DFT results

Within r2SCAN ΔSCF, a metal with a share of the trapped electrons at an O vacancy holding one H (charge -1; with two electrons trapped on metals) in amorphous In-Ga mixed oxide with a molar In-to-Ga ratio of 3:1 (remark: not checked against measurements; a learned potential made the glass; most sites may ionize in a larger cell; some sites aren't minima in HSE06; some sites include a lasting rearrangement of the glass; most sites are probably less stable than at charge +1) is found to have a 1σ width of the Ga 2p core-level shift (CLS) distribution for the 8 sites where that species is Ga of 0.26 eV and a 1σ width of the In 3d core-level shift (CLS) distribution for the 25 sites where that species is In of 0.24 eV.
a superlattice built from repeated rutile TiO2/ZrO2 (101) bilayers (1/3 periodicity in cation planes, stress-free cell of Pc symmetry, with a, b and c following the ideal rutile axes) was studied in LDA (remark: not checked against measurements; undoped rutile TiO2 comes out much too soft), where its average polar displacement of Ti along a equals 0.129 Å, its polar displacement parallel to b averaged over titanium sites equals 0.000 Å and its mean polar displacement Δ_Ti along c equals 0.065 Å.